Formula & Space group & experiment & Functional & Result \\
\hline
NaBa2IO6 & Fm-3m & - & HSE & calculated minimum direct band gap 4.45 eV \\
AgAl5S8 & C2/m & - & HSE & calculated minimum direct band gap 0.62 eV \\
MnOs2O6 & C2/m & - & r2SCAN+U & calculated minimum direct band gap 0.48 eV \\
Ca2Be3SiAs2 & P6_3/mmc & - & HSE & calculated minimum direct band gap 1.31 eV \\
BiOF & I4/m & BiOF (P4/nmm): band gap 3.6 eV (direct); BiOF (zavaritskite, P4/nmm): density 9.21 g/cm³ (calculated from X-ray cell) & HSE & calculated minimum direct band gap 4.26 eV; theoretical density 6.86 g/cm3; energy relative to the most stable decomposition products 121 meV/atom \\
Na2NiAs2 & Cmcm & - & HSE & calculated minimum direct band gap 0.70 eV \\
K2BaSbH & P4/mmm & - & HSEsol & calculated minimum direct band gap 1.16 eV; calculated band gap including spin-orbit coupling 0.80 eV; theoretical density 3.71 g/cm3; energy relative to the most stable decomposition products 20 meV/atom \\
CsTaB2O6 & Amm2 & - & r2SCAN+rVV10 & calculated minimum direct band gap 4.23 eV \\